Simulation summary

With PBEsol ΔSCF on HSE06 geometries, we obtain for a Si atom (bonded to 1 F at 1.58 Å and 3 O at 1.60 to 1.62 Å; bonded to the added F; 3.2 Å into the amorphous SiO2 from the interface) at a Si dangling bond (backed by three O) with added F (charge 0; 2.9 Å into the amorphous SiO2 from the interface) in a stack of SiO$_{2}$/Si(001) stack (remark: atoms' shifts narrowly missed their lab check; one small model of the interface; the frozen core made Si's shifts 12% too large in test molecules) a Si 2p core-level shift relative to the same atom in the defect-free structure of 0.97 eV, a Si 2p initial-state shift referenced to the same atom without the defect of 0.80 eV and a contribution of final-state screening to the silicon 2p XPS shift compared with the same atom without the defect of 0.17 eV.

With DD-r2SCAN, we obtain for germanium replacing lanthanum (GeLa) in hexagonal La$_{2}$O$_{3}$ (lowest-energy configuration for each charge state) (remark: not checked against measurements) a transition level ε(-/+) measured from the VBM of 3.97 eV, a rate of change with pressure of E$_{T}$ − E$_{V}$ for the (+1/-1) level of 15 meV/GPa and a pressure coefficient of the depth of the (+1/-1) charge transition level below the conduction band edge of -12 meV/GPa.

With PBE0-D3(BJ), we obtain for the gas-phase reaction Zn(OEt)2 → Zn(OEt) + OEt a Zn-O bond length to the leaving ligand in the reactant of 1.757 angstrom, a total Wiberg-Mayer bond index to the leaving ligand of 0.48, a relaxed force constant of the bond that breaks of 357 N/m, a net charge on the dissociating ligand in the undissociated reactant from Bader analysis of -0.61 e and a vertical bond dissociation energy, electronic energy only of 350 kJ mol⁻¹.

Calculations on the reaction F* + H* → HF (ligand's removal by adsorbed hydrogen; following HF → F* + H*) on uncovered Ru(0001) surface (in-plane supercell area 1.01 nm²) with r2SCAN+rVV10 yield a zero-point energy difference between transition state and initial state of -0.09 eV and a change in zero-point energy on reaction to the separated products of 0.04 eV.

With r2SCAN, we obtain for an O atom (bonded to 1 Ga and 3 Zn; to 1 Ga and 2 Zn without the defect; 2.74 Å from the defect) at interstitial H (charge -1; as H on metal; nearest metals Zn at 1.6 Å, Zn at 1.8 Å, In at 2.7 Å, Zn at 3.2 Å and Zn at 3.6 Å) in amorphous InGaZnO4 (cooled at 270 K/ps) (remark: such values missed their lab check; a learned potential made the glass; the structure isn't a minimum in HSE06; usually not the lowest form at this charge) a ¹⁷O NMR quadrupolar coupling parameter C_Q of -3.87 MHz and an electric-field-gradient (EFG) asymmetry η of 0.18.

With HSE06-D3(BJ)//r2SCAN+rVV10, we obtain for the reaction SiH4(g) → SiH3* + H* (dissociative adsorption) at two top atoms that surface each other across a trough (bare Si and bare Si) on H/Si(110) surface, H-covered everywhere but the reaction site (in-plane supercell area 1.25 nm²) (remark: r2SCAN+rVV10 missed its lab check on barriers; a barrierless path may exist) an activation barrier relative to the adsorbed state of 0.12 eV, a transition-state energy relative to the separated reactants of -0.16 eV, a reverse reaction barrier of 2.35 eV and an effective energy barrier (largest climb from any state to any later state on the path) of 0.12 eV.

Calculations on the gas-phase ion-pair formation e⁻ + n-C6H14 → CH3CH2CHCH2CH2CH3⁺ + H⁻ + e⁻ (parent molecule: hexane) with PBE0-D3(BJ)//ωB97X-D3(BJ) (remark: not checked against measurements) yield a thermodynamic threshold (T = 0 K) of 10.35 eV.

Calculations on atomic chlorine on an amorphous Ta$_{2}$O$_{5}$ surface with 4.7 OH groups per nm² (surface concentration 0.79E14 cm-2) with r2SCAN+rVV10 (remark: not checked against measurements; one small patch, and a learned potential made the glass; the surface is metastable, as it has a lower form) yield an adsorbate binding energy E$_{b}$ (more negative = stronger binding) of -0.96 eV and an E$_{ads}$ (vs. ½ Cl$_{2}$) of 0.35 eV.

With HSE06 ΔSCF on r2SCAN geometries, we obtain for the gallium-sulfur pair (GaSi–SO) in quartz (SiO$_{2}$) [P3$_{2}$21, trigonal] (charge +1, atom: O with 1 S at 1.65 Å and 1 Si at 1.70 Å, 1.6 Å from the defect) (remark: such values missed their lab check) a change in oxygen 1s binding energy from its perfect-crystal value of 1.67 eV.

With r2SCAN on r2SCAN+rVV10 geometries, we obtain for a surface Si atom (bonded to 3 Co and 2 Si, and to Cl of the adsorbate; level with the adsorbate-free surface's top heavy atom; one of 2 alike) beside intact adsorbed InCl3 on clean Si-Co-Si trilayer-terminated CoSi$_{2}$(111) (areal coverage of 0.91 per square nanometer) (remark: at best metastable, as a reacted form is lower) a Bader effective charge of silicon in the ground state of 0.88 e and a Si Bader charge (core-hole state, incl. hole charge) of -0.06 e.

Calculations on an m-HfO$_{2}$ (-101) slab in vacuum (P21/c, 12 cation layers) (clean surface) with r2SCAN+rVV10 (remark: not checked against measurements) yield a surface stress along the 5.18 Å cell edge (tensile positive) of -2.06 N/m, a surface stress σ$_{s}$ perpendicular to the 5.18 Å cell vector (negative if compressive) of 5.57 N/m and a magnitude of the shear component of the surface stress along the 5.18 Å axis of 0.01 N/m.

Calculations on few-layer H-MoTe$_{2}$ (3 layers, AbA BaB AbA stacking order) (stacking notation starts at the bottom, capitals mark anions) with r2SCAN+rVV10 (remark: not checked against measurements) yield a Γ-point valence band edge referenced to the upper vacuum level of -5.005 eV, a fraction of the VBM state localized on layer 1 from the bottom of 20 %, a fraction of the VBM state localized on layer 2 from the bottom of 60 %, a fraction of the VBM state localized on layer 3 from the bottom of 20 %, a CB edge position (0.60 of the way from the zone centre to K) vs. top vacuum level of -3.969 eV and a layer-projected weight of the conduction band minimum (CBM) on layer 1 from the bottom of 25 %.

Calculations on Mo(C6H6)2 adsorbed on a full inhibitor layer of acetic acid (bound by AcOH + NH2* → C2H3O2* + NH3; 4.3 per nm²), less one molecule per cell, on a-Si$_{3}$N$_{4}$ with an areal density of 4.3 per nm² for NH$_{2}$ and 4.3 per nm² for NH (in-plane cell area 1.16 nm²) with transition-state theory on r2SCAN+rVV10 (remark: not checked against measurements; a structure isn't fully relaxed; one patch of a glass that a learned potential made; the slab has a lower form; with estimated vibrations) yield a k$_{B}$ T² d ln k$_{des}$/dT for molecular desorption at 250 °C of 0.71 eV, a log10 of the frequency factor for molecular desorption in s⁻¹ at 250 °C of 16.4, a log10 of the rate coefficient for molecular desorption in s⁻¹ at 150 °C of 7.9, a log10 of the rate coefficient for molecular desorption in s⁻¹ at 250 °C of 9.6 and a log10 of the rate coefficient for molecular desorption in s⁻¹ at 350 °C of 10.7.

Calculations on heavily doped Ge (Fd-3m) with Si substituting for 1.56% of the host atoms (6.8×10²⁰ cm⁻³) (neutral dopants arranged periodically, fixed undoped r2SCAN cell, without spin-orbit interaction, E$_{c}$ evaluated at L) with r2SCAN (remark: the same calculation in HSE06 missed its lab check; the band edge that is followed isn't the host's outermost in this method) yield a calculated Δ(E$_{C}$ − E$_{V}$) on doping for the host-like band edges of 0.012 eV.

With CCSD(T)//ωB97X-D3(BJ), we obtain for the reaction AlCl2(AsH3)(g) → AlCl(AsH3)(g) + Cl(g) (remark: not checked against measurements) a bond dissociation energy at 0 K of 3.30 eV.

Calculations on the Σ13 (320)[001] symmetric tilt grain boundary in rutile SnO2 with r2SCAN (remark: may depend on the cell's size) yield a shortest O-O distance of 2.56 angstrom, a minimum O–Sn interatomic distance of 1.98 angstrom and a shortest Sn-Sn distance of 3.20 angstrom.